| crystal | symmetry | functional | near-Fermi-level density of states (DOS, window half-width ≈ 0.4 eV) [states/eV per atom] | spin polarisation in the vicinity of the Fermi level [%] | largest atomic spin magnetic moment [μB] |
|---|---|---|---|---|---|
| Pd₃VHfTe₁₀ | P1, #1 | GGA-PBEsol | 0.500 | 15.38 | 0.870 |